Calculated properties

Calculations on tetragonal RhRuSr₂Ge₂ (#115) with r2SCAN-L (remark: doubtful: it includes the strain energy of another functional's geometry) yield a ΔHf of -0.6 eV atom⁻¹.
Calculations on Gd2Co2Si5Ge (Amm2) with MACE-MPA-0 (machine-learned potential) yield a ΔHf of -0.7 eV atom⁻¹.
With HSE06 hybrid DFT, we obtain for monoclinic TlHg₂LiSe₂S₂ (#5) a ΔHf of -0.5 eV atom⁻¹.
With MACE-MPA-0 (machine-learned potential), we obtain for cubic Bi₃Rh₄Nb₄Sb (#215) a ΔHf of -0.1 eV atom⁻¹.
Calculations on orthorhombic Sr₂Ba₂O₃ (#35) with vdW-DF-C09 yield a ΔHf of -2.4 eV atom⁻¹.
With AM05, we obtain for monoclinic LuSr₂SbO₆ (#12) a ΔHf of -2.8 eV atom⁻¹.
With r2SCAN meta-GGA, we obtain for rhombohedral Ga₂In₃AsSb₄ (#160) a ΔHf of -0.2 eV atom⁻¹.
Calculations on monoclinic SnZrHfS₆ (#8) with rVV10 yield a ΔHf of -1.3 eV atom⁻¹.